Simulation summary

formula & space group & method & nearest-neighbor distance averaged over As atoms [angstrom] \\
\hline
triclinic MoAsP & P1 & r²SCAN & 2.282 \\